{"compound": "RhRbP", "space_group": "P4/nmm", "method": "r2SCAN+rVV10", "E_exf [meV Å⁻²]": 24.4, "exfoliation energy without dispersion correction [meV Å⁻²]": 19.3}
{"compound": "thorium ditelluride", "space_group": "P4/nmm", "method": "r2SCAN+rVV10", "volume [Å³ per atom]": 32}